[r2SCAN+D3(BJ)] ordered ZrSnS3.5Se0.5 [#156], at p = 0.5 GPa: lattice constant a = 3.671 Å, unit-cell parameter c = 23.57 Å, ρ = 4.365 g/cm³, mean nearest-neighbour distance = 2.573 Å, shortest Se–neighbor distance in the first coordination shell = 2.680 Å, maximum first-shell Se–neighbour separation r_max = 2.680 Å
[PBE+D3(BJ)] ordered TaW0.5Mo0.5Se4 [#156]: lattice constant a = 3.353 Å, unit-cell parameter c = 25.37 Å, ρ = 8.557 g/cm³, mean nearest-neighbour distance = 2.564 Å, shortest Ta–neighbor distance in the first coordination shell = 2.581 Å, maximum first-shell Ta–neighbour separation r_max = 2.582 Å
[DFT (LDA)] In2CuAgPt4 [#123]: lattice constant a = 4.020 Å, unit-cell parameter c = 7.578 Å, ρ = 16.02 g/cm³, mean nearest-neighbour distance = 2.738 Å
[DFT-PBEsol] ordered Mg0.5Zn0.5O [#156], +3% (0001) biaxial strain: lattice constant a = 3.365 Å, unit-cell parameter c = 4.903 Å, ρ = 4.202 g/cm³, mean nearest-neighbour distance = 1.994 Å, shortest Zn–neighbor distance in the first coordination shell = 1.999 Å, maximum first-shell Zn–neighbour separation r_max = 1.999 Å